[r2SCAN] Co₅Zn₂SiB₂ [P4/mbm] (remark: metallic, and in good metals electrons carry most of the heat): bulk/shear modulus ratio = 1.92, vl = 7.08 km/s, S-wave velocity VS = 3.92 km/s, Debye-averaged speed of sound = 4.37 km/s, θD = 608 K, minimum lattice thermal conductivity = 1.8 W/(m·K)
[r2SCAN] Y₃MoB₇ [Cmcm] (remark: metallic, and in good metals electrons carry most of the heat): bulk/shear modulus ratio = 1.14, vl = 8.22 km/s, S-wave velocity VS = 5.23 km/s, Debye-averaged speed of sound = 5.75 km/s, θD = 748 K, minimum lattice thermal conductivity = 2.0 W/(m·K)
[r2SCAN+rVV10] La₄GeAs₂ [I-42d] (remark: metallic, and in good metals electrons carry most of the heat): bulk/shear modulus ratio = 2.09, vl = 3.97 km/s, S-wave velocity VS = 2.15 km/s, Debye-averaged speed of sound = 2.40 km/s, θD = 235 K, minimum lattice thermal conductivity = 0.50 W/(m·K)
[r2SCAN] LaFe₂AsN [Cmcm] (remark: metallic, and in good metals electrons carry most of the heat): bulk/shear modulus ratio = 1.79, vl = 5.44 km/s, S-wave velocity VS = 3.08 km/s, Debye-averaged speed of sound = 3.42 km/s, θD = 409 K, minimum lattice thermal conductivity = 1.0 W/(m·K)
[r2SCAN] Ca₂CuNSe [P4/mmm]: bulk/shear modulus ratio = 1.68, vl = 5.81 km/s, S-wave velocity VS = 3.34 km/s, Debye-averaged speed of sound = 3.71 km/s, θD = 420 K, minimum lattice thermal conductivity = 1.0 W/(m·K)
[r2SCAN+rVV10] C₁₂H₁₆FNO₄ [P-1]: bulk/shear modulus ratio = 2.20, vl = 3.84 km/s, S-wave velocity VS = 2.04 km/s, Debye-averaged speed of sound = 2.28 km/s, θD = 335 K, minimum lattice thermal conductivity = 1.1 W/(m·K)
[r2SCAN] Ta3P [P42/n] (remark: metallic, and in good metals electrons carry most of the heat): bulk/shear modulus ratio = 2.39, vl = 4.95 km/s, S-wave velocity VS = 2.57 km/s, Debye-averaged speed of sound = 2.87 km/s, θD = 338 K, minimum lattice thermal conductivity = 0.88 W/(m·K)
[r2SCAN+rVV10] In₂TeSe₂ [C2/m]: bulk/shear modulus ratio = 1.89, vl = 2.74 km/s, S-wave velocity VS = 1.53 km/s, Debye-averaged speed of sound = 1.70 km/s, θD = 165 K, minimum lattice thermal conductivity = 0.34 W/(m·K)